| formula | space group | case | functional | remark | ΔE_sub [eV] |
|---|---|---|---|---|---|
| rhombohedral GaLaO3 | R-3c, #167 | O-site H, substitution level 1/18 | SevenNet-0 (machine-learned potential) | - | 4.37 |
| Co3Si5V | I-4m2, #119 | Co-site Pt (next to 8 Si), substitution level 1/12 | DFT (LDA) | doubtful: it includes the strain energy of another functional's geometry | 0.05 |
| B7Mg | Imma, #74 | B-site Hg (site 1 of 5), substitution level 1/28 | DFT-HSE06 | doubtful: it includes the strain energy of another functional's geometry | 7.93 |
| Au2Nb | P6/mmm, #191 | Nb-site Zn, substitution level 1/9 | PET-MAD-S 1.6 (machine-learned potential) | - | 0.77 |
| Sb4SeTe5 | R3m | Ge substituting for Sb (site 2 of 4), 1 in 16 | optB88-vdW | doubtful: it includes the strain energy of another functional's geometry | 0.12 |
| InIr8La3 | R3m, #160 | In-site Ge, substitution level 1/4 | r²SCAN+SOC | doubtful: it includes the strain energy of another functional's geometry | 0.54 |
| La5Pb3S | P63/mcm | Ga substituting for Pb, 1 in 12 | DFT-PBEsol | - | 0.76 |
| In3Mg5Sr2 | C222, #21 | Sr-site Ba, substitution level 1/6 | DFT-r2SCAN | - | -0.12 |
| Cu2S4SiZn | Pc, #7 | Si-site Ga, substitution level 1/4 | r²SCAN+D3(BJ) | doubtful: it includes the strain energy of another functional's geometry | 0.29 |
| SbSc2Se | Pnma, #62 | Sb-site Sn, substitution level 1/8 | PET-OMAD-S (machine-learned potential) | - | 0.66 |
| C3Sc4 | I-43d, #220 | Sc-site Y, substitution level 1/32 | DFT-PBEsol | - | 0.78 |
| Cs2GaLi3O4 | Ibam, #72 | Li-site Na (site 2 of 2), substitution level 1/12 | DFT-r2SCAN | - | 1.11 |
| HfPd9Sn2 | P4/mmm, #123 | Sn-site Al, substitution level 1/4 | vdW-DF2 | doubtful: it includes the strain energy of another functional's geometry | -0.99 |
| RuNi3Si4 | R3 | Sb substituting for Si (next to 6 Ni, 1 Ru and 6 Si), 1 in 16 | DFT-HSE06 | - | 2.18 |
| D022 Pd3Ta | - | Ta-site Pb, substitution level 1/9 | r²SCAN+rVV10 | doubtful: it includes the strain energy of another functional's geometry | 1.05 |
| Au7Mn | C2/m, #12 | Mn-site Ni, substitution level 1/4 | PET-OMat-S (machine-learned potential) | - | 0.65 |